Compound, Symmetry, Case, Method, Remark, Result
the gas-phase reaction AlMe2(OMe) → AlMe2 + OMe, -, -, CCSD(T)//PBE0-D3(BJ), not checked against measurements, bond dissociation enthalpy (BDE) at 298 K 493.0 kJ/mol
the reaction cyclo[C(CH2CH3)(SiI2)CHCHCHCH]* → (EtCp)* + SiI2* on Si-terminated NiSi2(111), -, -, harmonic transition-state theory on rev-vdW-DF2, this method missed its lab check on barriers; a reactant or product has no intact minimum, log10 of the forward rate coefficient in s⁻¹ at 200 °C 5.5; log10 of the forward rate coefficient in s⁻¹ at 300 °C 7.1; log10 of the forward rate coefficient in s⁻¹ at 400 °C 8.2
Si, Fd-3m, "ordered alloy with Mg on 1 of 16 Si sites, neutral Si15Mg cell of symmetry F-43m", r²SCAN, -, average lattice constant a (per host unit cell) 5.502 Å; ΔV per Mg atom vs. the undoped host 11.1 Å³
sapphire (Al2O3), -, "substitutional In on the Al site (In_Al), charge state -2, In relaxed off-center", HSE06, -, on-site IFC of In (softest axis) 8.0 eV/Å²; middle eigenvalue of the on-site force-constant matrix of In 18.6 eV/Å²; maximum principal value of the onsite force-constant tensor Φii of the indium atom 18.6 eV/Å²
amorphous In-Ga-Zn oxide (In:Ga:Zn = 1:3:6), -, "Ga atom (neighbours O at 1.79, 1.84, 1.88 and 1.90 Å; nearest metal Zn at 2.75 Å; 6.15 Å from the defect) at an O vacancy holding one H (charge 0; as H on metal; the missing O was bonded to 1 Ga and 3 Zn; nearest metals Ga at 1.8 Å, Zn at 1.9 Å, Zn at 2.2 Å, Zn at 2.7 Å and Zn at 3.3 Å)", LAK on r²SCAN geometries, a learned potential made the glass; this form is never the stable one in HSE06, local s spin magnetization inside the PAW sphere 0.003 electrons; α minus β p-electron population in the atom's PAW sphere 0.003 electrons; atomic d spin population ρd within the PAW radius 0.001 electrons
gas-phase formation of TaF4I and HF from TaF5 and HI by protonolysis, -, -, transition-state theory with Eckart tunneling on CCSD(T)//ωB97X-D3(BJ), "the same calculation in ωB97M-V missed its lab check on rates; its basis overbinds saddles with such heavy atoms, so the barrier is probably too low", log10 of the high-pressure-limit rate constant (cm³ molecule⁻¹ s⁻¹) at 100 °C -18.5; log10 of the high-pressure-limit rate constant (cm³ molecule⁻¹ s⁻¹) at 200 °C -17.3; log10 of the high-pressure-limit rate constant (cm³ molecule⁻¹ s⁻¹) at 300 °C -16.5; log10 of the high-pressure-limit rate constant (cm³ molecule⁻¹ s⁻¹) at 400 °C -15.9
InGaZnO4 in non-crystalline form, -, "reaction Zn-O + H2O → Zn-OH + H-O of one molecule with one Zn-O bond, one scissile bond of 2.05 Å picked for a low-energy TS, attacked Zn centre bearing 4 O, departing O bearing 2 Ga and 2 Zn at 99°, 113° and 126° to the scissile bond", rev-vdW-DF2 on r²SCAN+rVV10 geometries, the same calculation in r2SCAN+rVV10 missed its lab check on reaction energies; a learned potential made the glass; other bonds change too; the search is unsure in glasses with a metal, reaction energy relative to the gas-phase molecule and the pristine glass (negative = exothermic) -0.26 eV
bare (100) face of TiN, -, "reaction CHO2* → H* + CO2 at a full inhibitor layer of HCOOH (bound by HCOOH → CHO2* + ½ H2; 5.6 per nm²), cell footprint 1.78 nm²", transition-state theory on r²SCAN+rVV10, this method missed its lab check on layers' densities and losses, "Ea for desorption of the gaseous product (Arrhenius, 250 °C) 0.68 eV; log10 of the product desorption prefactor in s⁻¹ (250 °C) 15.2; lg(k_des/s⁻¹) for gaseous product desorption, T = 250 °C 8.7"
"surface reaction AlH(CH3)_ads → Al(CH3)_ads + H_ads on Al3Sc(111), Al/Sc termination", -, -, harmonic transition-state theory on rev-vdW-DF2, this method missed its lab check on barriers; no saddle was found on the path, "log10 of the forward rate coefficient in s⁻¹ at 200 °C 9.5; log10 of the forward rate coefficient in s⁻¹ at 300 °C 10.2; log10 of the forward rate coefficient in s⁻¹ at 400 °C 10.8; log10(k_rev/s⁻¹) at 300 °C, per site at unit coverages 9.6"
non-crystalline In-Ga oxide of metal composition In:Ga = 1:1, -, "O atom (bonded to 4 In; 2.49 Å from the defect) at an O vacancy holding two H (charge +2; as one H on metal and a hydroxyl; the missing O was bonded to 2 In and 1 Ga; nearest metals Ga at 1.9 Å, In at 2.3 Å, In at 2.3 Å, Ga at 3.6 Å and In at 3.7 Å)", r²SCAN, "not checked against measurements; a learned potential made the glass; without the cell's charged background, about 0.2 eV higher per unit of positive charge; with the core hole its sign may differ", "ΔEB(O 1s, initial state) with respect to the pristine-film O average 0.88 eV; O 1s BE shift (initial state only, same atom, defective minus pristine) 0.74 eV"
adsorbed GaCl3 on amorphous HfO2 at an OH coverage of 6.7 groups per nm², -, "undissociated, 0.84 molecules/nm²", RPBE-D3//r²SCAN+rVV10, "not checked against measurements; one small patch, and a learned potential made the glass; counts from the monomer, though the vapour can be largely dimers; a bond of the surface opens", "adsorption energy, defined as E(adsorbate/surface) − E(surface) − E(free adsorbate) -1.89 eV"
gaseous MoCpF2, -, name: (cyclopentadienyl)difluoromolybdenum, r²SCAN-D4//ωB97X-D3(BJ), a ground state's spin is unsure, ΔEel(quartet → doublet) 0.09 eV
the reaction COOH* → CO2* + H* on Ni/Si-terminated NiSi(010) (axes b < a < c), -, -, rev-vdW-DF2, this method missed its lab check, Ea from the adsorbed reactant 0.54 eV
OH-terminated amorphous SiO2 (4.1 OH nm⁻²), -, "reaction O-H* + RuO4 → O-RuO3(OH)* at a full inhibitor layer of (dimethylamino)trimethylsilane (bound by SiMe3(NMe2) + H* → SiC3H9* + C2H7N; 2.8 per nm²), cell footprint 1.45 nm², gas pressure set to 10 Pa", transition-state theory on HSE06-D3(BJ)//r²SCAN+rVV10, not checked against measurements; one patch of a glass that a learned potential made; the slab has a lower form; with estimated vibrations, base-10 logarithm of the unimolecular rate constant from the adsorbed state in s⁻¹ at 250 °C -7.5
oxidation of the Ge–Si bond in Ge(OSiH3)2(SiH3)-SiH3 (a cluster model of SiGe beneath its native oxide) by HO2⁻ in aqueous solution, -, "stepwise oxidation mechanism, 3 additional explicit waters, etchant concentration 1 mol/L", r²SCAN-D4/SMD//B3LYP-D4, this method missed its lab check; the change with temperature is unreliable; ωB97M-V's barriers for Ge and SiGe are far above those from measured etch rates, per-bond log10 TST rate (rate in s⁻¹) for 1 M etchant at T = 80 °C 8.5
gas-phase ligand-exchange reaction GeCl4 + AlI3 → GeCl3I + AlClI2, -, -, transition-state theory with Eckart tunneling on r²SCAN-D4//ωB97X-D3(BJ), not checked against measurements, log10 of the high-pressure-limit rate constant (cm³ molecule⁻¹ s⁻¹) at 100 °C -20.1; log10 of the high-pressure-limit rate constant (cm³ molecule⁻¹ s⁻¹) at 200 °C -19.1; log10 of the high-pressure-limit rate constant (cm³ molecule⁻¹ s⁻¹) at 300 °C -18.4; log10 of the high-pressure-limit rate constant (cm³ molecule⁻¹ s⁻¹) at 400 °C -17.9
amorphous Si3N4 with 4.3 NH2/nm² and 4.3 NH/nm², -, "band of the antisymmetric Si-N stretch of NH bonded to two Si (one mode per cell), cell covering 1.2 square nanometres", r²SCAN+rVV10, "one small patch, and a learned potential made the glass", "mean length of the bonds involved in the stretch 1.694 Å; k∥ (Cartesian, interatomic, along the bond) 22.2 eV/Å²; contribution of the assigned motion to the band 56 %"
alpha-AlF3, -, N interstitial (N_i), G0W0 from r²SCAN + r²SCAN relaxation energies, a lower state may be missing; the host's gap may be too narrow; not converged with the cell's size; not checked against measurements, acceptor level (0/−) above Ev 9.11 eV
gaseous NiF2, -, name: nickel difluoride, binary-encounter-Bethe (BEB) theory on Hartree-Fock orbitals with an ωB97M-V threshold, not checked against measurements; Hartree-Fock's electronic state may differ from DFT's, maximum total EI cross section 4.72 Å²; electron energy at the ionization cross section maximum 130 eV
rupture of the silicon–carbon bond of the low-k organosilicate model compound SiF3-CH3 by HF in an aqueous medium, -, "explicit solvation by 2 further H2O, 1 mol dm⁻³ etchant, by an associative mechanism", r²SCAN-D4/SMD//B3LYP-D4, this method missed its lab check; the change with temperature is unreliable, per-bond log10 TST rate (rate in s⁻¹) for 1 M etchant at T = 80 °C -6.7
surface reaction MoOF4(ads) + Al(ads) → MoOF3(ads) + AlF(ads) on Mo(110), -, -, RPBE//rev-vdW-DF2, -, barrier height from the separately adsorbed reactants 0.25 eV
*HN(CH3)2 → *N(CH3)2 + *H over Cu(111), -, -, harmonic transition-state theory on optB88-vdW//rev-vdW-DF2, the same calculation in rev-vdW-DF2 missed its lab check on barriers, "log10 of the forward rate coefficient in s⁻¹ at 200 °C -1.4; log10 of the forward rate coefficient in s⁻¹ at 300 °C 1.2; log10 of the forward rate coefficient in s⁻¹ at 400 °C 3.1; log10(k_rev/s⁻¹) at 300 °C, per site at unit coverages 6.9; log10 of the reactive sticking coefficient at 300 °C -8.0"
tetragonal (P42/nmc) Hf0.5Zr0.5O2, -, "clamped to the polar phase's (111) plane at 0% biaxial strain, in its own lowest orientation, one quasi-random Hf16Zr16O64 cell", PBEsol, the same calculation in r2SCAN+rVV10 missed its lab check; functionals disagree widely, "εr^S (static, mean) 64.0; static permittivity normal to the film at fixed strain, with its fourfold axis at about 55° to the film's normal 68.5; minimum principal static dielectric constant (clamped, constant strain) 18.7; intermediate principal value of the clamped static dielectric tensor 77.6; largest principal static relative permittivity ε^S 95.8"
bare Ru(0001), -, "surface Ru atom (bonded to H and 9 Ru, and to Si of the adsorbate; 0.1 Å above the adsorbate-free surface's top heavy atom; one of 2 alike) beside reacted SiH2Cl2 (split into Cl2Si (on Ru) and 2 × H (on Ru)), coverage 0.99 per nm²", r²SCAN ΔSCF on r²SCAN+rVV10 geometries, "its lab check passed, but had no case like this; other products may be lower", ruthenium 3d5/2 electron binding energy below the Fermi level after calibration against a single experimental peak 279.64 eV; Ru 3d5/2 binding energy shift relative to the substrate peak -0.35 eV; initial-state Ru 3d5/2 chemical shift referenced to the substrate signal -0.40 eV; final-state contribution to the Ru 3d5/2 core-level shift relative to the substrate peak 0.05 eV